Simulation summary

Within PET-MAD-S 1.6 (machine-learned potential), monoclinic ordered Mg₀.₅Cd₀.₅Te₀.₅S₀.₅ [No. 6] (+5.4% shear strain between [001] and [010]) is found to have a lowest zone-center optical phonon frequency (negative if imaginary) of 28.22 1/cm.
Within HSE06, rhombohedral GaAg₂Sr [No. 166] (-0.8% uniaxial strain along [1-100]) is found to have a lowest zone-center optical phonon frequency (negative if imaginary) of 44.69 1/cm.
Within PBEsol, trigonal YKS₂ [No. 164] (on the lattice of KBiS2) is found to have a lowest zone-center optical phonon frequency (negative if imaginary) of 69.47 1/cm, an average electronic part of the relative permittivity of 4.803, a directionally averaged long-wavelength refractive index of 2.192 and a linear birefringence (e-ray index minus o-ray index) of -0.289.
rhombohedral ordered Mg₀.₂Zn₀.₈Se₀.₄Te₀.₆ [No. 160] (on the lattice of MgCd4Se2Te3) was studied in r2SCAN, where its lowest zone-center optical phonon frequency (negative if imaginary) equals 29.59 1/cm.
cubic Zr₃GeO₈ [No. 215] was studied in MACE-MPA-0 (machine-learned potential), where its lowest zone-center optical phonon frequency (negative if imaginary) equals 120.4 1/cm.
Within r2SCAN, monoclinic Nb₂LuLaO₈ [No. 8] (-1% biaxial strain in the (001) plane) is found to have a lowest zone-center optical phonon frequency (negative if imaginary) of 70.14 1/cm, an average electronic part of the relative permittivity of 4.836 and a directionally averaged long-wavelength refractive index of 2.199.
Within PBEsol, hexagonal SnTi₂ [No. 194] (at 12 GPa) is found to have a lowest zone-center optical phonon frequency (negative if imaginary) of 65.07 1/cm.
Within PET-OMAD-S (machine-learned potential), orthorhombic CdAg₂GeS₂Se₂ [No. 42] is found to have a lowest zone-center optical phonon frequency (negative if imaginary) of 30.25 1/cm.
rhombohedral TaK₃SeTe₃ [No. 160] (+2.4% uniaxial strain along [1-100]) was studied in r2SCAN, where its lowest zone-center optical phonon frequency (negative if imaginary) equals 44.86 1/cm.
Within HSE06, Cr3Si-type PtV₃ (-1.5% uniaxial strain along [110]) is found to have a lowest zone-center optical phonon frequency (negative if imaginary) of 116.5 1/cm.
Within MACE-MPA-0 (machine-learned potential), rhombohedral CuAgBa₂ [No. 160] (-1% biaxial strain in the (11-20) plane) is found to have a lowest zone-center optical phonon frequency (negative if imaginary) of 50.23 1/cm.
cubic MnFeNb₂ [No. 225] was studied in HSEsol (remark: doubtful), where its lowest zone-center optical phonon frequency (negative if imaginary) equals 159.7 1/cm.